Computed values

DFT-r2SCAN predicts that AuCu5 (space group P-62m) has an E_f of 0.00 eV per atom.